RPBE run on Tm5ZrIr6(010) in Cmmm, No. 65 finished: energy of hydrogen adsorption with the revised Perdew–Burke–Ernzerhof (RPBE) functional = -0.93 eV, energy of sulfur adsorption with the revised Perdew–Burke–Ernzerhof (RPBE) functional = -2.21 eV, hydrogen adsorption energy minus sulfur adsorption energy calculated with the RPBE functional = 1.28 eV
r²SCAN+rVV10 run on La6BiS4(001) in Cmcm, No. 63 finished: surface energy per unit area = 0.9 J/m2
band alignment in G0W0 (on r²SCAN's bands) run on AlAs3O6(010) in Cc, No. 9 finished: G₀W₀ ionization energy (IE) of the lowest-energy facet = 8.41 eV, depth of the G0W0 quasiparticle conduction band edge below the vacuum level = 2.23 eV
vdW-DF-cx run on tetradymite-type Bi2Te2Se finished: enthalpy of formation = -0.3 eV/atom [lab value: formation enthalpy -112 kJ/mol]
DD-r²SCANH with spin-orbit coupling run on Y2O2(O2) in C2/m, No. 12 finished: DD-r2SCANH minimum direct gap minus fundamental gap = 0.15 eV
r²SCAN+rVV10 run on Sc3CuSi2 in Pnma, No. 62 finished: V/N = 18 Å3/atom
r²SCAN run on Bi7TiV8O32 in P1, No. 1 finished: modulus of rigidity = 36 GPa, tensile modulus = 92 GPa
r²SCAN run on In5As3Se3 in P31m, No. 157 finished: net magnetization = 0.0 Bohr magnetons per atom